DFT results

HSE06 gives Rb4Au4Se2TeS [Imm2] a lattice parameter a of 6.975 Å, a lattice parameter b of 14.52 Å, a lattice parameter c of 8.360 Å, a mass density of 5.676 g/cm3 and a mean NN distance of 2.780 Å.
HSE06 predicts that GaAlSb2 [R3m] (remark: doubtful: it includes the strain energy of another functional's geometry) has a total energy with respect to the P-4m2 structure of -1.08 meV/atom.
PET-OMAD-S (machine-learned potential) predicts that Ta2WNb [F-43m] has a bulk modulus of 192 GPa.
r2SCAN gives BaPdTe [P-6m2] a density of electronic states g(E) within roughly 0.2 eV on either side of the Fermi level of 0.039 states/eV per atom.